Calculated properties

With WC, we obtain for Y8Si5C (I-4) ((001) in-plane biaxial strain of +2.4%) a density of states within about 0.4 eV of the Fermi level of 0.428 states/eV per atom.
Calculations on AlPd2Zr (Immm) with HSE03 yield a density of states within about 0.4 eV of the Fermi level of 0.488 states/eV per atom.